We ran r²SCAN on CaGa₄O₇ (C2/c, No. 15) (+1.5% shear strain between [100] and [010]) and found that its mean distance to the nearest neighbour is 1.872 Å, its shortest distance from O to its first shell of neighbours is 1.808 Å and its longest distance from O to its first shell of neighbours is 1.889 Å. When Y₆NbSe₁₂ (R-3, No. 148) (-3% biaxial strain in the (0001) plane) is calculated with WC, the density of states within about 0.4 eV of the Fermi level is 0.418 states/eV per atom. We ran TPSS on Sr₃Sc₂HfO₉ (P-3m1, No. 164) and found that its density of states within about 0.4 eV of the Fermi level is 0.707 states/eV per atom. We ran HSE06 on germanium antimonide (R3m, No. 160) and found that its computed band gap is 0.00 eV.